| formula | symmetry | method | electrical resistivity at 300 K [μΩ cm] |
|---|---|---|---|
| magnesium indium nitride Mg2InN | R-3m | GGA-PBEsol | 29.0 |
| PtAu2 | P-3m1 | r²SCAN | 3.9 |
| ordered Hf1.5Zr0.5Al | P-3m1 | GGA-PBEsol | 45.3 |
| intermetallic RuRh2 | I4/mmm | GGA-PBEsol | 6.7 |